Calculations on the aqueous cleavage of the Si-H bond of Si(SiH3)2(OH)-H (a cluster model of silicon) by NH2O⁻ (3 further explicit waters, etchant at 1 mol/L, associative path) with LC-ωPBE-D3(BJ)/SMD//B3LYP-D4 (remark: this method missed its lab check; the change with temperature is unreliable) yield a log10 of the Eyring rate per bond in s⁻¹ (80 °C, 1 mol/L of etchant) of 4.4.
Calculations on F⁻-induced Ge-Si bond rupture with NH$_{4}$⁺ present in the Ge(OH)$_{3}$-SiH$_{3}$ cluster model of SiGe in aqueous media (with 3 extra water molecules treated explicitly, 1 mol L⁻¹ preassembled etchant, via an associative pathway) with ωB97M-V/C-PCM//B3LYP-D4 (remark: this method missed its lab check; the change with temperature is unreliable; ωB97M-V's barriers for Ge and SiGe are far above those from measured etch rates) yield a log10 of the Eyring rate per bond in s⁻¹ (80 °C, 1 mol/L of preassociated etchant) of -9.4.
With r2SCAN-D4/SMD//B3LYP-D4, we obtain for the aqueous cleavage of the Sn-O bond of Sn(OH)3-OSn(OH)3 (a cluster model of SnO2) by acetic acid (3 further explicit waters, etchant at 1 mol/L, a path on which the metal first binds the new group) (remark: this method missed its lab check; the change with temperature is unreliable; the metal has fewer neighbors than in many solids, so may react far more easily than its film; the metal may hold too few waters; ωB97M-V's barriers on metals are below measured ones; forms with a further bridge, which can be much lower, were left out) a log10 of the Eyring rate per bond in s⁻¹ (80 °C, 1 mol/L of etchant) of 5.5.
With r2SCAN-D4/SMD//B3LYP-D4, we obtain for Mo-O bond breaking by NH$_{3}$(aq) in MoO$_{3}$ modeled as a MoO$_{2}$(OH)-OMoO$_{2}$OH cluster (3 additional explicit water molecules, 1 M etchant, pathway in which the metal first binds the incoming group) (remark: this method missed its lab check; B3LYP-D4 and ωB97M-V disagree, so the saddle may be misplaced; the metal has fewer neighbors than in many solids, so may react far more easily than its film; the metal may hold too few waters; ωB97M-V's barriers on metals are below measured ones; forms with a further bridge, which can be much lower, were left out) a log10 of the Eyring rate per bond in s⁻¹ (25 °C, 1 mol/L of etchant) of -1.2.
Calculations on the aqueous cleavage of the Si-N bond of SiF2-NH in the ring SiF2NH(SiH2NH) (a cluster model of silicon nitride) by acid hydrolysis with H3O⁺ (3 further explicit waters, etchant at 1 mol/L, direct path with no adduct) with LC-ωPBE-D3(BJ)/SMD//B3LYP-D4 (remark: this method missed its lab check; the change with temperature is unreliable; rough, as its top isn't a saddle; ωB97M-V's Si-N barriers are far below those from measured etch rates) yield a log10 of the Eyring rate per bond in s⁻¹ (80 °C, 1 mol/L of etchant) of 5.1 and a log10 of the Eyring rate per bond in s⁻¹ (160 °C, 1 mol/L of etchant) of 5.0.
With PBE0-D3(BJ)/SMD//B3LYP-D4, we obtain for aqueous-phase rupture of the Si-O bond at the Si(OH)-O corner of the SiO$_{2}$ model cage Si$_{4}$O$_{6}$, whose other corners are capped with H, by H$_{3}$PO$_{4}$ (3 additional explicit water molecules, 1 M etchant, associative mechanism) (remark: this method missed its lab check; the change with temperature is unreliable) a log10 of the Eyring rate per bond in s⁻¹ (80 °C, 1 mol/L of etchant) of 3.9 and a log10 of the Eyring rate per bond in s⁻¹ (160 °C, 1 mol/L of etchant) of 3.5.
Calculations on the aqueous cleavage of the Si-O bond of Si(OH)2F-OSi(OH)3 (a cluster model of SiO2) by H3PO4 with H3O⁺ (3 further explicit waters, etchant at 1 mol/L, its parts already together, associative path) with r2SCAN-D4/SMD//B3LYP-D4 (remark: this method missed its lab check; the change with temperature is unreliable) yield a log10 of the Eyring rate per bond in s⁻¹ (80 °C, 1 mol/L of preassociated etchant) of 2.8 and a log10 of the Eyring rate per bond in s⁻¹ (160 °C, 1 mol/L of preassociated etchant) of 2.3.
Calculations on the aqueous Si(OH)F$_{2}$-OSiH$_{3}$ + OH⁻ reaction (Si–O cleavage, SiO$_{2}$ cluster model) (no further explicit solvent waters, etchant at 1 M, associative pathway) with LC-ωPBE-D3(BJ)/SMD//B3LYP-D4 (remark: this method missed its lab check; the change with temperature is unreliable; with so few waters the barrier may be far off) yield a log10 of the Eyring rate per bond in s⁻¹ (80 °C, 1 mol/L of etchant) of 1.6.